Within HSE06, interstitial B in 3C-SiC in F-43m (remark: a lower state may be missing; a charge may not be stable; this method missed its lab check on levels) is found to have a full width at half maximum of the emission band at 300 K for hole capture at charge +2 of 0.58 eV. Within DD-RSH-CAM, Ru_i in carbon in Fd-3m (remark: a lower state may be missing; not converged with the cell's size; this method missed its lab check on levels) is found to have a photoluminescence linewidth at 300 K for recombination of a conduction-band electron with the defect in charge state +1 of 0.28 eV. Re_Si in α-trisilicon tetranitride in P31c (6c site, 4-fold coordinated by nitrogen, average site–N distance 1.74 Å) was studied in DD-RSH-CAM, where its photoluminescence linewidth at 300 K for recombination of a conduction-band electron with the defect in charge state +1 equals 0.64 eV. Within DD-RSH-CAM, vanadium (V, which isn't a vacancy) on Hf's site in HfO2 in Pca21 (remark: this method missed its lab check on levels) is found to have a photoluminescence linewidth at 300 K for recombination of a conduction-band electron with the defect in charge state 0 of 0.89 eV. P_N in sinoite (disilicon dinitride oxide) was studied in DD-RSH-CAM, where its photoluminescence linewidth at 300 K for recombination of a conduction-band electron with the defect in charge state +1 equals 0.73 eV. Ag_Al in alpha-aluminum(III) oxide was studied in HSE06, where its photoluminescence linewidth at 300 K for recombination of a conduction-band electron with the defect in charge state -1 equals 0.84 eV. Within DD-RSH-CAM, W_i in alpha-calcium difluoride (remark: a lower state may be missing; this method missed its lab check on levels) is found to have a photoluminescence linewidth at 300 K for recombination of a conduction-band electron with the defect in charge state +4 of 0.85 eV. Within HSE06, Pt_Si in alpha-quartz silicon(IV) oxide is found to have a photoluminescence linewidth at 300 K for recombination of a conduction-band electron with the defect in charge state 0 of 0.79 eV.